First-principles data

With ωB97X-D3(BJ), we obtain for gaseous BMe(NH2)2⁺ (doublet, cation of: diamino(methyl)borane) a zero-point vibrational energy of 2.562 eV.
With r2SCAN+rVV10, we obtain for the HI adsorption complex on OH-covered amorphous HfO<sub>2</sub>, with 6.7 OH groups/nm² (0.84 intact molecules per nm²) (remark: one small patch, and a learned potential made the glass; at best metastable, as a reacted form is lower in r2SCAN+rVV10) an adsorbate net charge from Bader analysis of 0.02 e and a ΔE<sub>vac</sub> on adsorption of -0.06 eV.
Calculations on the reaction O-H* + Ru(cymene)(chd) → O-Ru(cymene)(chd·H)* (Ru(cymene)(chd) = (1,3-cyclohexadiene)(p-cymene)ruthenium) at a full inhibitor layer of bis(dimethylamino)dimethylsilane (bound by SiMe2(NMe2)2 + H* → SiC4H12N* + C2H7N; 2.1 per nm²) on amorphous SiO<sub>2</sub> surface with an OH density of 4.1 nm⁻² (supercell area of 1.45 nm²) with rev-vdW-DF2//r2SCAN+rVV10 (remark: not checked against measurements; an unconfirmed saddle; one patch of a glass that a learned potential made; the slab has a lower form) yield a TS energy relative to separated reactants of 1.13 eV, an activation barrier from the adsorbed state of 1.86 eV and an increase in TS energy caused by the inhibitor, relative to the uninhibited surface, each at its best site of 1.60 eV.
With B2GP-PLYP-D3(BJ)//ωB97X-D3(BJ), we obtain for the gas-phase ion-pair formation e⁻ + BrNO → NO⁺ + Br⁻ + e⁻ (remark: not checked against measurements) a thermochemical reaction threshold ΔE(0 K) of 7.16 eV.
Calculations on MoCl5 adsorbed on Si-terminated tetragonal MoSi2(112) precovered with 7.3 H per nm² (1.24 nm² cell) with r2SCAN+rVV10//rev-vdW-DF2 (remark: the same calculation in rev-vdW-DF2 missed its lab check on clean surfaces; the layer rearranges into a higher form than its reference, and a lower one may exist; it may split as it lands; an adsorbed state may be short-lived; it binds differently on the clean surface) yield an E<sub>ads</sub> − E<sub>ads</sub>(clean surface), positive if weaker of 0.78 eV.
With rev-vdW-DF2, we obtain for cyclo[CCCH<sub>2</sub>CH<sub>2</sub>CH(O)CH](ads) on Ru(0001) (remark: this method missed its lab check) a formation energy E<sub>f</sub> with respect to gaseous H<sub>2</sub>O, CH<sub>4</sub> and H<sub>2</sub> of 5.37 eV.
With HSE06 (partly with r2SCAN force constants) + T-matrix and Boltzmann transport, we obtain for vanadium in an interstitial position in elemental silicon (defect conc. 1E20/cm3, q = +2, 3 unpaired e⁻, excl. free-carrier scattering) (remark: the same calculation in r2SCAN missed its lab check on dopants that give free carriers; leaves out scattering by the defect's spin or reorientation) a thermal conductivity (lattice part, 200 K) of 154 W/(m·K), a thermal conductivity (lattice part, 400 K) of 77.8 W/(m·K) and a thermal conductivity (lattice part, 600 K) of 53.5 W/(m·K).
With rev-vdW-DF2, we obtain for adsorbed Al(CH<sub>3</sub>)Br<sub>2</sub> on Al/Sc-terminated Al<sub>3</sub>Sc(111) (remark: some starts fell apart, so it may be short-lived) a C-H bond length of the adsorbed species of 1.10 Å.
With LAK on r2SCAN geometries, we obtain for a Zn atom (bonded to 4 O; to 5 O without the defect; 2.56 Å from the defect) at an O vacancy holding one H (charge -1; as H on metal; the missing O was bonded to 1 Ga and 3 Zn; nearest metals Ga at 1.7 Å, Zn at 2.0 Å, Zn at 2.5 Å, Zn at 2.6 Å and Zn at 3.3 Å) in In-Ga-Zn oxide (amorphous, 1:1:4 metal atomic ratio) (remark: such values missed their lab check; a learned potential made the glass; it may ionize in a larger cell; metals trap two of the electrons, and in HSE06 such forms are almost never as stable as charge +1; includes a lasting rearrangement of the glass) a ⁶⁷Zn quadrupolar coupling constant C_Q of 28.4 MHz.
Calculations on the reaction Si-O + H2 → Si-H + H-O of one molecule with one Si-O bond in non-crystalline SiOCN with 11 atom % H (represented by Si<sub>40</sub>O<sub>40</sub>N<sub>18</sub>C<sub>10</sub>H<sub>14</sub>) (at one 1.66 Å bond picked for a low product, with the attacked Si bonded to 2 O, 1 N and 1 C, and the leaving O to 2 Si at an angle of 172° to the bond) with PBE0-D3(BJ) on r2SCAN+rVV10 geometries (remark: barely checked against measurements; the glass is a bond-switching model; probably about 0.2 eV too low, to judge by coupled cluster on molecules) yield an energy of the activated complex relative to the free gas and the bare glass of 2.10 eV and an activation energy E<sub>a</sub> from the lowest-energy pre-reaction state at the bond of 2.09 eV.
With scalar-relativistic PBE0, we obtain for a two-atom system of uncharged Nb and Ru in free space (ΔE = E<sub>pair</sub> − ΣE_atom, lowest electronic state identified) (remark: not checked against measurements) an interaction energy ΔE<sub>int</sub> at 1.3 Å of 33.26 eV, an interaction energy ΔE<sub>int</sub> at 1.4 Å of 17.05 eV, an interaction energy ΔE<sub>int</sub> at 1.5 Å of 7.160 eV, an interaction energy ΔE<sub>int</sub> at 1.6 Å of 1.359 eV, an interaction energy ΔE<sub>int</sub> at 1.8 Å of -3.407 eV and an interaction energy ΔE<sub>int</sub> at 2 Å of -4.045 eV.
With ωB97X-D3(BJ), we obtain for an intermediate of the gas-phase silylation Pt(MeCp)(CH3)3 + SiH2Cl2 → Pt(SiHCl2)(MeCp)(CH3)2 + CH4 (spin singlet, Pt-C retained and Pt-Si formed, other reacting bonds absent) an interatomic distance R(Pt-C) for the bond cleaved during the reaction of 2.09 Å, a Mayer bond order of the reaction's scissile Pt–C bond of 0.94, an interatomic distance R(H-Si) for the bond cleaved during the reaction of 2.29 Å, a Mayer bond order of the reaction's scissile H–Si bond of 0.10, a separation of the platinum and silicon atoms between which the reaction forms a bond of 2.38 Å and a MBO of the Pt–Si bond that forms in the reaction of 0.60.
With B2GP-PLYP-D3(BJ)//ωB97X-D3(BJ), we obtain for gaseous IrCl2Br⁺ (quartet, cation of: bromodichloroiridium) (remark: a ground state's spin is unsure) a doublet-state electronic energy with respect to the quartet state of -0.04 eV.
With r2SCAN, we obtain for an O atom (bonded to 3 In and 1 Zn; 2.93 Å from the defect) at an O vacancy holding one H (charge +1; as H on metal; the missing O was bonded to 3 In; nearest metals In at 2.1 Å, In at 2.3 Å, In at 2.5 Å, In at 3.1 Å and In at 3.2 Å) in a-InZnO (In:Zn = 5:1) (remark: such values missed their lab check; a learned potential made the glass) an oxygen-17 quadrupolar coupling C_Q of 3.85 MHz and an EFG asymmetry parameter η of 0.68.
Calculations on the Al vacancy on Al-terminated D022 Al3Ta(101) (ideal cut, lowest-energy termination) with r2SCAN + transition-state theory with r2SCAN vibrations (remark: this method missed its lab check on pure metals' adatoms; this ideal face wouldn't be stable in equilibrium) yield a lg D<sub>defect</sub> (D in cm²/s, 300 °C, ⊥ [010]) of -10.3, a base-10 logarithm of the surface mass-transport coefficient δD in cm³ s⁻¹ across [010] at 100 °C, stoichiometric material of -27.6, a base-10 logarithm of the surface mass-transport coefficient δD in cm³ s⁻¹ across [010] at 300 °C, stoichiometric material of -21.5 and a base-10 logarithm of the surface mass-transport coefficient δD in cm³ s⁻¹ across [010] at 400 °C, stoichiometric material of -19.8.
Calculations on solid Zr(C14H20NSi2)(NMe2) (C14H20NSi2 has SMILES C[Si](C)([N-][Si](C)(C)[c-]1cccc1)[c-]1cccc1) (P21/c phase, molecular solid, 4 formula units in each primitive cell) with rev-vdW-DF2 yield a calculated density of 1.428 g/cc and a unique-axis lattice constant of 26.887 Å.
Calculations on the band of the O-H stretch of OH bonded to Mo (one mode per cell) at the reacting site after the step O-MoF5* + H2O → O-MoF4(OH)* + HF (earlier: MoF6 binds at O-H and loses F as HF) on hydroxylated α-Al<sub>2</sub>O<sub>3</sub>(0001) with a bridging OH density of 15.3 nm⁻² (simulation cell of 1.4 nm²) with rev-vdW-DF2 (remark: not checked against measurements; the product may have lower forms) yield an out-of-plane IR intensity per cell of 30 km/mol.
Calculations on the reaction O-Ga(NMe2)2* + H2O → O-Ga(NMe2)(OH)* + HNMe2 (co-reactant's ligand exchange; following O-H* + Ga(NMe2)3 → O-Ga(NMe2)2* + HNMe2; the grafted Ga is bonded to one O and one OH of the surface) on amorphous InGaZnO<sub>4</sub> surface with an OH density of 6.9 nm⁻² (surface supercell of 1.16 nm²) with HSE06-D3(BJ)//r2SCAN+rVV10 (remark: r2SCAN+rVV10 missed its lab check on barriers; a higher saddle may lie on the way; a lower path may exist; one patch of a glass that a learned potential made) yield an activation energy from the adsorbed state of 0.77 eV, a transition state energy with respect to the isolated reactants of 0.16 eV and an energy barrier of the reverse surface reaction, from adsorbed products of 0.50 eV.
With ωB97X-D3(BJ), we obtain for an intermediate in the gas-phase exchange of ligands between WO2Cl2 and BH3 to give WH(O)2Cl and BH2Cl (singlet, with both the old and the new bonds) an entropy difference ΔS vs. free reactants (298 K, 1 bar) of -140.0 J/(mol K), a W–B distance for the extra bond between the two reactants of 2.64 Å, a Mayer bond order of the additional W–B bond between the two reactants of 0.22 and a net Hirshfeld charge on the first reactant moiety of 0.11 e.
Experiment gives Ni2Si (Pnma) a work function of 4.79 eV (polycrystal). With r2SCAN+rVV10//rev-vdW-DF2, we obtain for the (0 1 1) face of dinickel silicide (Pnma) (outer planes as cut: Si2/Ni2/Ni2/Ni2 at depths of 0.0/0.2/1.0/1.4 Å, axes: 5.0 × 3.7 × 7.0 Å) (remark: not checked against measurements) a work function φ of 4.9 eV.
Calculations on the CO adlayer on the N-terminated ε-TaN(10-11) surface (A = 1.12 nm²) with RPBE//rev-vdW-DF2 (remark: not checked against measurements; at best metastable in rev-vdW-DF2; lies above a mixture of thinner and denser layers in rev-vdW-DF2) yield a ΔE<sub>ads</sub> per adsorbate (mean, 11.6 nm^-2, negative = exothermic) of -0.48 eV and a ΔE<sub>ads</sub> per adsorbate (mean, 12.5 nm^-2, negative = exothermic) of -0.34 eV.
Calculations on the (V<sub>O</sub> + V<sub>O</sub>) complex in zircon-type hafnium(IV) silicate (charge +1, spin 1/2, about C2v symmetry, nucleus: Hf with 6 O at 2.09 to 2.21 Å, 2.93 Å from the atom with the most spin) with PBEsol on HSE06 geometries (remark: hardly checked against measurements for such a metal; the orbital term is left out, and may be large; the isotropic part lacks core polarization) yield an isotropic hyperfine coupling constant of ¹⁷⁷Hf of -19.3 MHz and a ¹⁷⁷Hf dipolar HFC A<sub>dip</sub> (A∥ = A<sub>iso</sub> + 2A_dip) of 3.05 MHz.
Calculations on V<sub>Ga</sub> in beta-gallium sesquioxide (charge -2, spin 1/2, on the Ga site with 4 O at a mean 1.84 Å, about Cs symmetry, nucleus: Ga with 6 O at 1.91 to 2.11 Å, 1.98 Å from the atom with the most spin, mean of 2 alike) with DD-PBE0 on HSE06 geometries (remark: the state is in doubt) yield a nuclear quadrupole coupling constant (NQCC) of gallium-69 of 11.8 MHz and a spin density integrated over the atom's Voronoi cell of -0.007 electrons.
Calculations on initially bare NiSi(010), in the setting Pnma, whose b is the shortest axis, after adsorbing 10.6 I per nm² (1.13 nm² cell) with r2SCAN+rVV10 (remark: a rebuilt layer, which a real surface needn't reach; the starting surface has a lower form) yield a mean Bader charge before modification of surface Si bonded to 1 I of the added atoms of 0.37 e, a ⟨q<sub>Bader</sub>⟩ after modification, surface Si coordinated by 1 added I of 0.67 e, an avg. length of intact Si–Ni/Si–Si back bonds, before modification, surface Si binding 1 added I of 2.355 Å and a bond distance averaged over the intact back bonds from surface Si carrying 1 added I to its Ni and Si neighbors, after modification of 2.315 Å.